compound & symmetry & method & result \\
\hline
Ba2Sr2Ca3 & P-1 & r²SCAN & elastic modulus c$_{45}$ 2.4 GPa; elastic modulus c$_{46}$ 2.9 GPa; elastic modulus c$_{56}$ 0.3 GPa \\
Ag$_4$Al$_2$Sc$_3$ & C2/m & r²SCAN & elastic modulus c$_{46}$ -10.6 GPa \\